Calculated properties

crystal & space group & case & functional & conduction band minimum below the vacuum level [eV] \\
\hline
hexagonal lanthanum(III) chloride & P6$_3$/m & (0001)-oriented surface, 4.4 Å thick film & r2SCAN meta-GGA & 3.40 \\